Crystal & Case & Functional & Remark & Result \\
\hline
gas-phase dissociative electron attachment e⁻ + RhCp(PF3) → RhCp⁻ + PF3 & - & B2GP-PLYP-D3(BJ)//ωB97X-D3(BJ) & not checked against measurements; a ground state's spin is unsure & minimum energy thermochemically required for the reaction at 0 K 1.67 eV \\
atomic Cl adsorbed on Ru/Si-terminated CsCl-type RuSi(110) & - & detailed balance with unit sticking on RPBE//rev-vdW-DF2 & the same calculation in rev-vdW-DF2 missed its lab check on binding energies & log10 k_des (s⁻¹) at 200 °C -12.5; log10 k_des (s⁻¹) at 300 °C -7.9; log10 k_des (s⁻¹) at 400 °C -4.7 \\
gas-phase reaction SiPh(OMe)3 + NH3 → Si(NH2)(OMe)3 + C6H6 & - & ωB97M-V//PBE0-D3(BJ) & not checked against measurements & reaction enthalpy ΔHr at T = 298 K -58.6 kJ/mol; Gibbs free energy of reaction at 298 K and 1 bar -62 kJ/mol; Gibbs free energy of reaction at 500 K and 1 bar -66 kJ/mol; Gibbs free energy of reaction at 700 K and 1 bar -70 kJ/mol \\
gas-phase oxidative addition Ir(Me-amd)(CO)2 + H2 → IrH2(Me-amd)(CO)2 & Me-amd: N,N'-dimethylacetamidinate & ωB97X-D3(BJ) & - & q(Ir) (Hirshfeld, reactant 1) 0.06 e; length of the reacting H–H bond in the second reactant 0.76 Å; MBO of the reacting H–H bond in reactant 2 1.00 \\
one Li atom on free-standing monolayer 1H-WS2 with two S vacancies, one in each face and as close as they can be & - & RPBE on r2SCAN+rVV10 geometries & the same calculation in r2SCAN+rVV10 missed its lab check; the path crosses beside the opening & ETS (through-sheet penetration, free atom = 0) 3.13 eV; ΔETS for passing through the sheet (ref. adatom on pristine sheet) 4.08 eV \\
Si(111) with one Cl on every top Si atom after Cl→F exchange of 7.8 per nm² & surface area of 1.15 nm² per cell & r2SCAN+rVV10 & this method missed its lab check on level shifts & Ev of the slab's upper half relative to E_vac -6.68 eV; CBM of the slab's upper half vs. vacuum -5.52 eV \\
Ti/o-HfO2/Ti stack in short circuit ((001)-oriented Pca2_1 film, (0001)-oriented metal) & 8 cation layers thick, hcp Ti strained to match the film, abrupt interfaces, single domain, polarization relative to cubic fluorite & PBEsol on r2SCAN+rVV10 geometries & not checked against measurements & out-of-plane E-field in the film (negative if depolarizing) -1.4 MV/cm \\
(3-dimethylaminopropyl)dimethylindium adsorbed on hydroxylated β-Ga2O3(010), with 5.8 terminal OH and 5.8 bridging OH per nm² & coverage 0.73 per nm², intact & RPBE-D3//r2SCAN+rVV10 & not checked against measurements; partly dissociated, with a bond stretched by over 18%; a bond of the surface opens & Ead (negative values indicate attraction to the surface) -1.45 eV \\
amorphous In2O3 & In atom (bonded to 5 O; 2.33 Å from the defect) at an O vacancy holding one H (charge -1; as H on metal; the missing O was bonded to 3 In; nearest metals In at 1.4 Å, In at 1.9 Å, In at 2.3 Å, In at 3.1 Å and In at 3.8 Å) & r²SCAN & not checked against measurements; a learned potential made the glass; metals trap two of the electrons, and in HSE06 such forms are almost never as stable as charge +1; without the cell's charged background, about 0.2 eV higher per unit of positive charge; with the core hole its sign may differ & initial-state indium 1s core-electron binding energy minus its mean value in the film without defects -0.14 eV; initial-state contribution to the In 1s binding energy shift, referenced to the same atom with no defect present 0.02 eV \\
gallium arsenide (GaAs) & Cl at the As position (ClAs), charge 0, atom: Ga with 3 As at 2.40 to 2.44 Å and 1 Cl at 2.41 Å, 2.4 Å from the defect & PBEsol ΔSCF on r2SCAN geometries & such values missed their lab check, which had only other elements; one k-point can split like atoms by about 0.3 eV & ΔBE(Ga 2p) vs. defect-free bulk 0.42 eV \\
free-standing rutile (P42/mnm) TiO2(100) slab with 6 cation layers & under +2% biaxial strain, clean surfaces & r2SCAN+rVV10 & not checked against measurements & longitudinal in-plane stress along the cell's 3.01 Å side in an equally strained bulk crystal (tension taken as positive) 9.31 GPa; in-plane stress perpendicular to the 3.01 Å cell edge in the bulk crystal at the same strain (tensile positive) 4.54 GPa; magnitude of σxy in the identically strained bulk (x along the 3.01 Å cell edge, y in-plane) 0.14 GPa; surface stress along the 3.01 Å cell edge (tensile positive) 1.16 N/m; surface stress ⊥ 3.01 Å cell edge (+ tensile, − compressive) -2.42 N/m; absolute shear surface stress along the 3.01 Å lattice vector 0.04 N/m \\
ligand exchange between [B(OH)4]⁻ and H2O2 yielding [B(HO2)(OH)3]⁻ and H2O in aqueous solution & ligand, in any protonation state: peroxide & ωB97M-V/C-PCM//B3LYP-D4 with no outer waters & not checked against measurements, and ωB97M-V/SMD's mean absolute error on binding constants is 8.1 log units & decimal logarithm of the equilibrium constant K at 25 °C 3.7 \\
clean Pt(111) & one impact of a neutral 14.3 eV Xe atom, target at 0 K, bombarded at 45° to the normal, line of incidence 1.34 and 1.03 Å from two Pt atoms in the top surface plane, depth zero at the highest host atom, negative on the vacuum side & r2SCAN molecular dynamics & one trajectory, not a mean & kinetic energy carried by the projectile 1.3 fs into the trajectory 14.36 eV; kinetic energy carried by the projectile 16.5 fs into the trajectory 14.40 eV; kinetic energy carried by the projectile 30.6 fs into the trajectory 14.43 eV; kinetic energy carried by the projectile 44.7 fs into the trajectory 14.34 eV; kinetic energy carried by the projectile 59 fs into the trajectory 13.89 eV; kinetic energy carried by the projectile 73.6 fs into the trajectory 12.73 eV \\
amorphous ternary oxide containing indium and gallium in a mole ratio of 1 to 2 & O atom (bonded to 1 In and 2 Ga; 2.90 Å from the defect) at interstitial H (charge +1; as a hydroxyl; nearest metals Ga at 2.5 Å, In at 2.6 Å, In at 2.6 Å, In at 2.9 Å and In at 2.9 Å) & r²SCAN & such values missed their lab check; a learned potential made the glass; includes a lasting rearrangement of the glass & ¹⁷O QCC (C_Q) 5.06 MHz; EFG asymmetry parameter η 0.43 \\
Al(CH2CHCH2)(C2H5)2* → Al(CH2CHCH2)(C2H5)* + C2H5* on Al/Ir-terminated IrAl(110) & - & rev-vdW-DF2 & this method missed its lab check & activation energy (Ea) relative to the adsorbed reactant state 0.09 eV; transition-state energy referenced to the vapour-phase reactant -2.85 eV \\
amorphous In-Ga-Zn oxide (In:Ga:Zn = 3:1:1) & O atom (bonded to 3 In and 1 Ga; 2.35 Å from the defect) at an O vacancy (charge +2; the missing O was bonded to 2 In, 1 Ga and 1 Zn; nearest metals Zn at 2.1 Å, In at 2.4 Å, Ga at 2.5 Å, In at 2.7 Å and Zn at 3.3 Å) & LAK on r2SCAN geometries & such values missed their lab check; a learned potential made the glass; includes a lasting rearrangement of the glass & ¹⁷O QCC (C_Q) -3.05 MHz \\
zircon-type hafnium silicate & Ga hopping between interstitial positions, path: the lowest for long-range travel along one line, charge +1 & PBEsol & not checked against measurements & minimum eigenvalue of ΔPij = Pij(saddle) − ⟨Pij(ground state)⟩, averaged over orientations, P being the elastic dipole tensor (positive for expansion) -0.5 eV; intermediate principal value of the saddle-point elastic dipole tensor relative to the orientation-averaged ground state (positive = expansive) -0.2 eV; maximum eigenvalue of the elastic dipole difference P_saddle − ⟨Pgs⟩, with ⟨ ⟩ the average over orientations (positive = expansive) 4.7 eV \\
NH3 adsorbate layer on the Si termination of hexagonal MoSi2(10-11) & in-plane cell area 1.07 nm² & harmonic free energies on r2SCAN+rVV10//rev-vdW-DF2 & not checked against measurements; rough, and ignores reactions & equilibrium surface coverage at 200 °C under 10 Pa of NH3 0.0 per nm²; equilibrium surface coverage at 300 °C under 10 Pa of NH3 0.0 per nm²; equilibrium surface coverage at 400 °C under 10 Pa of NH3 0.0 per nm² \\
aqueous complexation of [Pb(NH2OH)(H2O)5]²⁺ by NH2OH yielding [Pb(NH2OH)2(H2O)3]²⁺ + 2 H2O & ligand, in any protonation state: hydroxylamine & LC-ωPBE-D3(BJ)/SMD//B3LYP-D4 with no outer waters & the same calculation in ωB97M-V/SMD missed its lab check; the method's mean absolute error on like measurements is 8.8 log units & log stability constant (log₁₀ K) at 25 °C 4.3 \\
a-InGaZnO (In:Ga:Zn = 4:2:3) & O atom (bonded to 2 In and 2 Ga at 1.89 to 2.30 Å), sample 1, generated by quenching, no defect introduced & r²SCAN & such values missed their lab check; a learned potential made the glass & ¹⁷O QCC (C_Q) 3.27 MHz; EFG asymmetry parameter η 0.54 \\
unsupported (001) nanosheet comprising 6 cationic layers of orthorhombic Pca21-ZrO2 & polar c axis, 1 NH3 adsorbed on each surface per 27 Å² cell, surfaces labeled by the as-cut polarization & r2SCAN+rVV10 & not checked against measurements; the film left that phase as it relaxed, and what it became depends on the search & average bond length in cation layer 1 from the positive polar surface 2.107 Å; average bond length in cation layer 2 from the positive polar surface 2.126 Å; average bond length in cation layer 3 from the positive polar surface 2.129 Å; average bond length in cation layer 4 from the positive polar surface 2.129 Å; average bond length in cation layer 5 from the positive polar surface 2.126 Å; average bond length in cation layer 6 from the positive polar surface 2.107 Å \\
gaseous Pd(O2CH)⁻ & rearranged, anion of: (formato)palladium & ωB97M-V//ωB97X-D3(BJ) & - & spin multiplicity of the ground state 1 \\
gas-phase reaction MoCp(allyl)(CO)2 → Mo(allyl)(CO)2 + Cp & - & PBE0-D3(BJ) & not checked against measurements; a ground state's spin is unsure & bond-breaking enthalpy at 298 K 466.2 kJ/mol; ΔS(298 K, 1 bar) for the reaction 227 J/(mol K) \\
amorphous WO3 with 4.1 OH per nm² (a model of tungsten's native oxide) & reaction O-H* + MoO2Cl2 → O-MoO2Cl* + HCl at a full inhibitor layer of butanethiol (bound by BuSH + OH* → C4H9S* + H2O; 4.1 per nm²), less one molecule per cell,, 1.46 nm² cell & r2SCAN+rVV10 & one patch of a glass that a learned potential made & Bader charge of the reacting H atom at the transition state 0.50 e; Bader charge of the reacting Mo atom at the transition state 2.55 e; Bader charge of the reacting Cl atom at the transition state -0.56 e \\